{"compound": "BrErO", "space_group": "#166", "system": "temperature: 300, mass of: Br, mass: 35.5", "method": "Boltzmann equation in r2SCAN+rVV10, with Br's mass set to 35.5", "share of κ_lat due to interband phonon tunnelling at 300 K (r2SCAN, Boltzmann equation, mass substitution on one element) [%]": 0.0, "Γ_4ph/Γ_total of heat-carrying phonons at 300 K (r2SCAN, BTE, mass of one element changed) [%]": 4, "mean free path Λ_50 at which the normalized cumulative κ_lat reaches 0.5 (r²SCAN BTE, one element's mass modified, T = 300 K) [nm]": 48.9}
{"compound": "lithium zinc vanadate", "space_group": "#63", "system": "temperature: 300, mass of: Zn, mass: 24.3", "method": "Boltzmann equation in r2SCAN, with Zn's mass set to 24.3", "share of κ_lat due to interband phonon tunnelling at 300 K (r2SCAN, Boltzmann equation, mass substitution on one element) [%]": 12, "Γ_4ph/Γ_total of heat-carrying phonons at 300 K (r2SCAN, BTE, mass of one element changed) [%]": 10, "mean free path Λ_50 at which the normalized cumulative κ_lat reaches 0.5 (r²SCAN BTE, one element's mass modified, T = 300 K) [nm]": 12.0, "r2SCAN phonon thermal conductivity in the a direction at 300 K from Boltzmann transport theory with one element's mass artificially altered [W/(m·K)]": 5.13, "r2SCAN lattice thermal conductivity κ_lat in the b direction at 300 K from the Boltzmann transport equation with one element's mass altered [W/(m·K)]": 4.93, "phonon thermal conductivity in the c direction at 300 K from the BTE with r2SCAN force constants and one element assigned a different mass [W/(m·K)]": 5.26}
{"compound": "O2PrSmTe", "space_group": "#129", "system": "temperature: 300, mass of: Pr, mass: 227.0", "method": "Boltzmann equation in r2SCAN, with Pr's mass set to 227", "share of κ_lat due to interband phonon tunnelling at 300 K (r2SCAN, Boltzmann equation, mass substitution on one element) [%]": 3, "Γ_4ph/Γ_total of heat-carrying phonons at 300 K (r2SCAN, BTE, mass of one element changed) [%]": 12, "mean free path Λ_50 at which the normalized cumulative κ_lat reaches 0.5 (r²SCAN BTE, one element's mass modified, T = 300 K) [nm]": 11.7}
{"compound": "Tb4CdO4Cl6", "space_group": "P-3m1", "system": "temperature: 300, mass of: Cd, mass: 24.3", "method": "Boltzmann equation in r2SCAN+rVV10, with Cd's mass set to 24.3", "share of κ_lat due to interband phonon tunnelling at 300 K (r2SCAN, Boltzmann equation, mass substitution on one element) [%]": 1, "Γ_4ph/Γ_total of heat-carrying phonons at 300 K (r2SCAN, BTE, mass of one element changed) [%]": 6, "mean free path Λ_50 at which the normalized cumulative κ_lat reaches 0.5 (r²SCAN BTE, one element's mass modified, T = 300 K) [nm]": 36.7}
{"compound": "Cl2O2PtSe2Tm2", "space_group": "#164", "system": "temperature: 300, mass of: O, mass: 300.0", "method": "Boltzmann equation in r2SCAN+rVV10, with O's mass set to 300", "share of κ_lat due to interband phonon tunnelling at 300 K (r2SCAN, Boltzmann equation, mass substitution on one element) [%]": 1, "Γ_4ph/Γ_total of heat-carrying phonons at 300 K (r2SCAN, BTE, mass of one element changed) [%]": 6, "mean free path Λ_50 at which the normalized cumulative κ_lat reaches 0.5 (r²SCAN BTE, one element's mass modified, T = 300 K) [nm]": 170.9, "r2SCAN phonon thermal conductivity in the a direction at 300 K from Boltzmann transport theory with one element's mass artificially altered [W/(m·K)]": 32.42, "r2SCAN lattice thermal conductivity κ_lat in the b direction at 300 K from the Boltzmann transport equation with one element's mass altered [W/(m·K)]": 32.42, "phonon thermal conductivity in the c direction at 300 K from the BTE with r2SCAN force constants and one element assigned a different mass [W/(m·K)]": 0.49}
{"compound": "Au3TaTe4", "space_group": "#215", "system": "temperature: 300, mass of: Au, mass: 107.9", "method": "Boltzmann equation in r2SCAN, with Au's mass set to 107.9", "share of κ_lat due to interband phonon tunnelling at 300 K (r2SCAN, Boltzmann equation, mass substitution on one element) [%]": 3, "Γ_4ph/Γ_total of heat-carrying phonons at 300 K (r2SCAN, BTE, mass of one element changed) [%]": 17, "mean free path Λ_50 at which the normalized cumulative κ_lat reaches 0.5 (r²SCAN BTE, one element's mass modified, T = 300 K) [nm]": 72.1}
{"compound": "As3Mg4NaO12", "space_group": "#122", "system": "temperature: 300, mass of: As, mass: 50.9", "method": "Boltzmann equation in r2SCAN, with As's mass set to 50.9", "share of κ_lat due to interband phonon tunnelling at 300 K (r2SCAN, Boltzmann equation, mass substitution on one element) [%]": 12, "Γ_4ph/Γ_total of heat-carrying phonons at 300 K (r2SCAN, BTE, mass of one element changed) [%]": 6, "mean free path Λ_50 at which the normalized cumulative κ_lat reaches 0.5 (r²SCAN BTE, one element's mass modified, T = 300 K) [nm]": 44.6}
{"compound": "Ge2N2O", "space_group": "#36", "system": "temperature: 300, mass of: Ge, mass: 232.0", "method": "Boltzmann equation in r2SCAN, with Ge's mass set to 232", "share of κ_lat due to interband phonon tunnelling at 300 K (r2SCAN, Boltzmann equation, mass substitution on one element) [%]": 0.0, "Γ_4ph/Γ_total of heat-carrying phonons at 300 K (r2SCAN, BTE, mass of one element changed) [%]": 6, "mean free path Λ_50 at which the normalized cumulative κ_lat reaches 0.5 (r²SCAN BTE, one element's mass modified, T = 300 K) [nm]": 351.6}
{"compound": "spinel Y2CdS4", "space_group": "Fd-3m", "system": "temperature: 300, mass of: Cd, mass: 24.3", "method": "Boltzmann equation in r2SCAN, with Cd's mass set to 24.3", "share of κ_lat due to interband phonon tunnelling at 300 K (r2SCAN, Boltzmann equation, mass substitution on one element) [%]": 5, "Γ_4ph/Γ_total of heat-carrying phonons at 300 K (r2SCAN, BTE, mass of one element changed) [%]": 9, "mean free path Λ_50 at which the normalized cumulative κ_lat reaches 0.5 (r²SCAN BTE, one element's mass modified, T = 300 K) [nm]": 111.1, "r2SCAN phonon thermal conductivity in the a direction at 300 K from Boltzmann transport theory with one element's mass artificially altered [W/(m·K)]": 7.09, "r2SCAN lattice thermal conductivity κ_lat in the b direction at 300 K from the Boltzmann transport equation with one element's mass altered [W/(m·K)]": 7.09, "phonon thermal conductivity in the c direction at 300 K from the BTE with r2SCAN force constants and one element assigned a different mass [W/(m·K)]": 7.09}